Computed values

Calculations on PdAs6H12O4 (C2/m) with rev-vdW-DF2 (remark: doubtful) yield a hole mass (harmonic mean over directions) of 1.932 m_e.
With PBE+D3(BJ), we obtain for Ga₂SbBr (Cm, no. 8) (remark: doubtful) a hole mass (harmonic mean over directions) of 0.590 m_e.